Calculated properties

## PtTiSi₂(100) in Pmn2₁, 8.0 Å film
GGA-PBE results
DOS near E_F (about ±0.2 eV): 0.495 states/eV per atom

## CoRuV₂Si₂(100) in Pmn2₁, 7.4 Å film
BLYP results
remark: doubtful: it includes the strain energy of another functional's geometry
γ_surf: 1.8 J m⁻²